r2SCAN predicts that tetragonal Au1 Mg1 Ti2 (P4/mmm) has an E_form of -0.3 eV/atom.

r2SCAN gives Mn4BeAlB4 (Pmma) a net spin moment of 0.0 μB per atom.

r²SCAN+rVV10 gives the orthorhombic Ag1 Al1 Cu1 Fe1 Te4(001) surface (Pmm2) a γ_surf of 0.3 J/m^2.

r2SCAN predicts that hexagonal Al2 B6 Sc1 (P6/mmm) has an E_form of -0.3 eV/atom.

r²SCAN+rVV10 predicts that TlCd5O(OH)6F5 (P1) has an E_form of -1.6 eV/atom.

r2SCAN predicts that the hexagonal F1 N4 Si1 Y3(101̄0) surface (P6₃mc) has an ionization energy of 4.1 eV.

r2SCAN predicts that hexagonal Be1 Mo1 N2 (P6₃mc) has an E_form of -0.9 eV/atom.

r2SCAN gives the (111) surface of cubic sodium metaantimonate (NaSbO₃) (Fd3̄m) (remark: may be polar) a γ_surf of 1.8 J/m^2.

HSE06 gives tetragonal Ac1 S2 (P4/mbm) a computed smallest direct gap of 1.54 eV.

r2SCAN predicts that trigonal N5 Si1 W3 (P3̄) has a D_calc of 11.42 g/cm^3, a decomposition energy ΔEd (compound minus competing phases) of 8 meV/atom, a cohesive energy of the solid of 6.57 eV/atom and a density of states at the Fermi energy of 0.03 per eV per atom.

r²SCAN+rVV10 gives monoclinic Bi2 Cs3 La1 Se6 (C2/m) a G-modulus of 20 GPa and a Young's modulus of 50 GPa.

r²SCAN+rVV10 predicts that trigonal Mg1 Mn1 Te2 (P3m1) has a D_calc of 4.36 g/cm^3, a decomposition energy ΔEd (compound minus competing phases) of 74 meV/atom and a cohesive energy of the solid of 3.30 eV/atom.